MgY3N (Pm-3m) (+1.5% biaxial strain in the (001) plane) was studied in PBEsol, where its mean atomic volume equals 22.9 A^3/atom.
ordered SbTeSe0.25S0.75 (P1) was studied in HSE06 (remark: doubtful: the cells may differ in a second way, such as a distortion that only some of them made, so their differences needn't come from the stated change), where its mean atomic volume equals 32.1 A^3/atom.